MnFeW2O8 (P2/c): theory against experiment

Density. Calculations give 7.34 g/cm³ with r2SCAN+U. In the lab it is 7.37 g/cm³ (wolframite, synthetic).